DFT results

compound & functional & unrelaxed work of adhesion [J m-2] & interlayer spacing at the contact [Å] & WF of the contact [eV] & vacuum-level shift ΔE$_{vac}$ upon sheet adsorption [eV] \\
\hline
monolayer HfSe2 on NiAl(110) & r2SCAN+rVV10 & 0.365 & 3.19 & 4.89 & 0.165 \\
single-layer WSSe (Se side down) in contact with zinc (0001) & r2SCAN+rVV10 & 0.438 & 3.30 & 4.17 & 0.655 \\